DFT results

At the r2SCAN level, Ni5PtAl6 (Cmmm) shows a states at the Fermi level per eV per atom of its element (Ni 3d) of 0.46, a states at the Fermi level per eV per atom of its element (Pt 5d) of 0.24 and a states at the Fermi level per eV per atom of its element (Al 3p) of 0.23. At the r2SCAN level, VMoPd4 (P4/mmm) shows a states at the Fermi level per eV per atom of its element (V 3d) of 1.01, a states at the Fermi level per eV per atom of its element (Mo 4d) of 1.00 and a states at the Fermi level per eV per atom of its element (Pd 4d) of 0.36. At the r2SCAN level, Ba5Rh2O9 (P321) shows a states at the Fermi level per eV per atom of its element (Ba 5d) of 0.063, a states at the Fermi level per eV per atom of its element (Rh 4d) of 1.57 and a states at the Fermi level per eV per atom of its element (O 2p) of 0.31. According to r2SCAN, CoNi2B (Cmcm) has a states at the Fermi level per eV per atom of its element (Co 3d) of 1.02, a states at the Fermi level per eV per atom of its element (Ni 3d) of 0.64 and a states at the Fermi level per eV per atom of its element (B 2p) of 0.19.